Calculated properties

tin sesquioxide (R-3), nanosheet, N = 2 layers / r2SCAN+rVV10 / ionization potential (IP) 5.6 eV
zirconium tin selenide (ZrSnSe4), nanosheet / PBEsol (remark: doubtful) / ionization potential (IP) 5.5 eV
MgCd2STe2 (P3m1), (11-20) slab, 4.4 Å slab / r²SCAN / ionization potential (IP) 6.1 eV
silver thioarsenate (I-42m), (100) slab, 11.3 Å slab / optPBE-vdW / ionization potential (IP) 6.1 eV
CsNa2H2F (Immm), (010) slab, 11.5 Å slab / r²SCAN / ionization potential (IP) 4.1 eV
BaAg2SiS2Te2 (C2), (100) slab, 10.7 Å slab / r²SCAN / ionization potential (IP) 5.3 eV
Mg3ZnO4 (Imm2), (100) surface, 8.7 Å film / PBEsol / ionization potential (IP) 5.2 eV
orthorhombic calcium zirconate (Pnma), (001) slab, 11.1 Å slab / HSE03 / ionization potential (IP) 6.7 eV
Tl2HgGeTe4 (I-42m), (100) slab, 12.5 Å slab / HSE06 / ionization potential (IP) 5.5 eV
ordered GaP0.2As0.8 (Imm2), (100) slab, 4.0 Å slab / LDA / ionization potential (IP) 5.5 eV
In5GaTeSe5, neutral Te-on-Se antisite (TeSe) (site 2 of 5) in a sheet, supercell of 36 atoms / r²SCAN / ionization potential (IP) 6.0 eV
barium yttrium copper selenide (BaYCuSe3) (P2_1/m), (010) slab, 8.2 Å slab / MS-PBEl / ionization potential (IP) 4.5 eV
B5As3Sb2 (C2), (100) slab, 11.7 Å slab / HISS / ionization potential (IP) 5.9 eV
LiSb3O4Cl2 (Amm2), (110) slab, 3.7 Å slab / PBEsol+D3 / ionization potential (IP) 5.4 eV
lithium thallium mercury telluride (LiTlHgTe2) (C2/m), (001) slab, 9.1 Å slab / rev-vdW-DF2 / ionization potential (IP) 4.8 eV
iron dititanate (Cmcm), (001) slab, 5.0 Å slab / PBEsol / ionization potential (IP) 4.0 eV
CuGaOS (P2_1/c), (001) slab, 5.9 Å slab / HLE16 / ionization potential (IP) 7.5 eV
ordered Sn0.2Ge0.8Se0.4Te0.6 (R3m), (11-20) slab, 6.2 Å slab / r²SCAN (remark: doubtful: the cell's symmetry or starting geometry may have kept it from a lower structure) / ionization potential (IP) 5.1 eV
lithium calcium antimonide (LiCaSb) (Pnma), (001) slab, 12.3 Å slab / PBEsol / ionization potential (IP) 2.8 eV
zinc metatitanate (Cmc2_1), (010) slab, 6.8 Å slab / HISS / ionization potential (IP) 7.9 eV
LiScSi2O6 (C2/c), (001) surface, 10.1 Å film / r²SCAN / ionization potential (IP) 6.0 eV
ordered Sn0.4Ge0.6Se0.2Te0.8 (Imm2), (100) slab, 4.2 Å slab / r²SCAN / ionization potential (IP) 4.5 eV
silicon monoselenide (Cmc2_1), nanosheet, N = 2 layers / HISS / ionization potential (IP) 5.5 eV
SnGe (P63mc), (10-10) surface, 15.0 Å film, hydrogen-capped / vdW-DF3-opt1 / ionization potential (IP) 4.5 eV
TlAu3O6 (C2/m), sheet, 1 layer / LDA / ionization potential (IP) 6.7 eV
Cd3Zn2S5 (Imm2), (100) surface, 5.9 Å film / HSE12s / ionization potential (IP) 6.6 eV
ordered Hf0.5Zr0.5SSe, Te-for-S substitution (TeS) (next to 2 Hf and 1 Zr) in a sheet, 1 out of 12 / HSE06 (remark: doubtful) / ionization potential (IP) 6.3 eV
strontium selenite (Pnma), (100) slab, 18.7 Å slab / LDA / ionization potential (IP) 5.9 eV
CaPb2O2Cl2, Sn-for-Pb substitution (SnPb) in a sheet, 1 out of 10 / PBEsol (remark: doubtful) / ionization potential (IP) 5.8 eV
lanthanum oxybromide (P4/nmm), (101) slab, 14.3 Å slab / MS-PBEl / ionization potential (IP) 4.4 eV
potassium hexafluoronickelate(IV) (Fm-3m), (110) slab, 11.4 Å slab / r²SCAN / ionization potential (IP) 8.6 eV
Ba2SeH2 (P-3m1), (10-11) slab, 6.9 Å slab / SCAN+rVV10 / ionization potential (IP) 3.8 eV